First-principles data

With PBEsol, we obtain for CSi2 (P-3m1) a density of states within about 0.2 eV of the Fermi level of 0.221 states/eV per atom. With LAK, we obtain for RuIrGeSi (P4mm) a density of states within about 0.2 eV of the Fermi level of 0.420 states/eV per atom. With r2SCAN, we obtain for Zr2HfN3 (P-3m1) a density of states within about 0.2 eV of the Fermi level of 0.300 states/eV per atom. Calculations on Mn3Ge (Pm-3n) with PBEsol yield a density of states within about 0.2 eV of the Fermi level of 1.423 states/eV per atom, a spin polarisation near the Fermi level of 40.58 % and a largest spin moment on one atom of 0.757 μB. As measured, Mn3Ge (D0_19, P63/mmc) has an ordered moment of 2.4 μB (for Mn, 77 K, composition Mn3.4Ge). Calculations on CaCuO2 (P4/mmm) with PBEsol+D3(BJ) yield a density of states within about 0.2 eV of the Fermi level of 0.172 states/eV per atom and a mean Fermi velocity of 6.757 10⁵ m/s. With PBE, we obtain for LaPd2 (P6/mmm) (+2% biaxial strain in the (0001) plane, other dimensions held) a density of states within about 0.2 eV of the Fermi level of 0.569 states/eV per atom, a mean Fermi velocity of 4.489 10⁵ m/s, an energy relative to the unstrained cell of 14.13 meV/atom and a mean in-plane stress, positive in tension of 4.701 GPa. Calculations on TaGe (P63/mmc) with PBE yield a density of states within about 0.2 eV of the Fermi level of 0.899 states/eV per atom and a mean Fermi velocity of 3.767 10⁵ m/s. With LDA, we obtain for CSi5 (P3m1) a density of states within about 0.2 eV of the Fermi level of 0.112 states/eV per atom. Calculations on Li4AgInPb2 (R-3m) with TPSS yield a density of states within about 0.2 eV of the Fermi level of 0.320 states/eV per atom. Calculations on ZnSiPSb (Pmm2) with revPBE (remark: doubtful) yield a density of states within about 0.2 eV of the Fermi level of 0.156 states/eV per atom. Calculations on YRh2Si2 (I4/mmm) (at 2 GPa) with r2SCAN yield a density of states within about 0.2 eV of the Fermi level of 0.402 states/eV per atom. With PBEsol, we obtain for SiGa (I-4m2) a density of states within about 0.2 eV of the Fermi level of 0.425 states/eV per atom and a mean Fermi velocity of 11.67 10⁵ m/s. Calculations on CuSn3O4 (P4mm) with LDA (VWN) yield a density of states within about 0.2 eV of the Fermi level of 0.215 states/eV per atom. With vdW-DF, we obtain for Ni4MgGe (P-6m2) a density of states within about 0.2 eV of the Fermi level of 0.698 states/eV per atom. With RPBE, we obtain for L10 CoPd a density of states within about 0.2 eV of the Fermi level of 1.263 states/eV per atom, a mean Fermi velocity of 3.132 10⁵ m/s, a spin polarisation near the Fermi level of -76.38 % and a largest spin moment on one atom of 1.975 μB. As measured, CoPd (phase not stated) has an ordered moment of 2 μB (for Co, neutron diffraction). With PBE, we obtain for Zr2SnO3 (P-6m2) (on the lattice of Zr2PbO3) (remark: doubtful: it relaxed to a cell whose proportions differ from the given one's by over 8%) a density of states within about 0.2 eV of the Fermi level of 0.631 states/eV per atom. With PBEsol, we obtain for TiTaN2 (P4/mmm) a density of states within about 0.2 eV of the Fermi level of 0.446 states/eV per atom. With r2SCAN, we obtain for CuFeOS (P3m1) (on the lattice of CuFeOSe) a density of states within about 0.2 eV of the Fermi level of 0.548 states/eV per atom, a mean Fermi velocity of 1.813 10⁵ m/s, a spin polarisation near the Fermi level of -48.12 % and a largest spin moment on one atom of 3.568 μB. Calculations on AgPd2AuIn2 (P3m1) with LDA yield a density of states within about 0.2 eV of the Fermi level of 0.381 states/eV per atom. With PBE, we obtain for Sc2TaNbSe6 (R3) (+3% biaxial strain in the (0001) plane, other dimensions held) a density of states within about 0.2 eV of the Fermi level of 0.585 states/eV per atom, an energy relative to the unstrained cell of 15.33 meV/atom and a mean in-plane stress, positive in tension of 3.411 GPa. With SCAN, we obtain for Sn2C3Si3 (Cm) (+1.5% uniaxial strain along [001]) a density of states within about 0.2 eV of the Fermi level of 0.125 states/eV per atom. With PBEsol, we obtain for ZnGeN2 (Ima2) (at 20 GPa) a density of states within about 0.2 eV of the Fermi level of 0.092 states/eV per atom. Calculations on CrCoB2 (Amm2) with WC yield a density of states within about 0.2 eV of the Fermi level of 0.817 states/eV per atom and a mean Fermi velocity of 2.112 10⁵ m/s. Calculations on L10 NiCu with LDA (remark: doubtful) yield a density of states within about 0.2 eV of the Fermi level of 1.134 states/eV per atom. Calculations on NiAs-type MoN (P63/mmc) with PBE yield a density of states within about 0.2 eV of the Fermi level of 0.485 states/eV per atom and a mean Fermi velocity of 6.752 10⁵ m/s. With PBE, we obtain for CoPtAl2 (Pmc21) a density of states within about 0.2 eV of the Fermi level of 0.576 states/eV per atom. With LDA, we obtain for BaSrNb2O6 (P4/mmm) (at 20 GPa) a density of states within about 0.2 eV of the Fermi level of 0.224 states/eV per atom. With PBEsol, we obtain for Pt2InP (Pmn21) a density of states within about 0.2 eV of the Fermi level of 0.313 states/eV per atom. With LAK, we obtain for A15 Nb3Pt (at 8 GPa) a density of states within about 0.2 eV of the Fermi level of 1.186 states/eV per atom. Calculations on PbCuSe2 (P4/mmm) with r2SCAN+D3(BJ) yield a density of states within about 0.2 eV of the Fermi level of 0.581 states/eV per atom and a mean Fermi velocity of 5.220 10⁵ m/s. With PBE, we obtain for NbSiC2 (P63mc) a density of states within about 0.2 eV of the Fermi level of 0.418 states/eV per atom. With PBEsol, we obtain for TiCuNiAl (P4mm) a density of states within about 0.2 eV of the Fermi level of 0.838 states/eV per atom, a mean Fermi velocity of 3.370 10⁵ m/s, a Drude plasma energy (mean over directions) of 5.010 eV, a Drude plasma energy (in the basal plane) of 5.427 eV, a Drude plasma energy (along c) of 4.051 eV and a resistivity times mean free path, ρλ (mean over directions) of 8.525 10⁻¹⁶ Ω m².